Within RPBE at r2SCAN's lattice, Ga on Hf's site next to interstitial H in HfZrO4 (Pc) (polar orthorhombic phase, Hf and Zr in alternate (001) planes, charge -2, C1 symmetry) (remark: the structure may be metastable in r2SCAN) is found to have a bond length r(H–Zr) in the defect centre of 1.959 Å.
Within PBEsol at r2SCAN's lattice, the H–vacancy complex (H$_{\mathrm{i}}$–Vac$_{\mathrm{O}}$) in m-ZrO$_2$ (charge -1, at a 4-fold site of O, C1 symmetry) (remark: the structure may be metastable in r2SCAN) is found to have a minimum H-Zr bond distance at the defect in the 72-site cell with one k-point of 2.023 Å.